First-principles data

With r2SCAN, we obtain for ordered Cs0.75K0.25Br (space group No. 229) (remark: doubtful: it includes the strain energy of another functional's geometry) an energy relative to the composition-weighted average of KBr and CsBr in their Pm-3m forms of 20.73 meV atom⁻¹.